Calculated properties

Rh(C2H4)Cp adsorbed on Rh(211) / rev-vdW-DF2 / nearest-neighbor distance from adsorbate Rh to surface Rh: 2.65 Å / nearest surface Rh distance from adsorbate C: 2.17 Å / maximum Rh–C bond distance in the adsorbate: 2.20 Å / max. C-C bond length (adsorbate): 1.48 Å